Simulation summary

- TaRhSi (Pnma): r2SCAN+SOC (remark: The undoped crystal's own electrons and holes change the coefficient by 10 μV/K or more up to 10²¹ per cm³ at 300 K, up to 10²¹ at 600 K and up to 10²¹ at 900 K, and the second set's often at heavier doping and lower temperature too. Those values hang on the overlap, and on giving electrons and holes the same relaxation time. HSE06 gives these bands no gap) ni at 300 K 5.3e+20 cm⁻³, ni at 600 K 6.5e+20 cm⁻³, ni at 900 K 8.6e+20 cm⁻³